Crystal, Space group, System, Theory, Remark, Result
"amorphous multicomponent oxide with In, Ga and Zn cations in a mole ratio of 2:1:1", -, "Ga atom (bonded to 5 O; 2.43 Å from the defect) at interstitial H (charge -1; as a hydroxyl; nearest metals Ga at 2.4 Å, In at 2.5 Å, Ga at 2.7 Å, Zn at 2.7 Å and In at 2.7 Å)", HSE06 on r2SCAN geometries, "such values missed their lab check; a learned potential made the glass; metals trap two of the electrons, and in HSE06 such forms are almost never as stable as charge +1; includes a lasting rearrangement of the glass", ⁷¹Ga NMR quadrupolar coupling parameter C_Q -16.2 MHz
alpha-Al2O3, #167, "arsenic at the oxygen position, charge +5, As relaxed off the site, like an interstitial beside a vacancy", HSE06 (partly with r2SCAN force constants) + T-matrix, "not checked against measurements; the defect's scattering is probably a little low; a charged defect's resonance can depend on the cell's size; rough, as an atom is too loosely held to be harmonic", "lowest resonance frequency in phonon scattering from the phase shifts, including broad resonances 1.6 THz"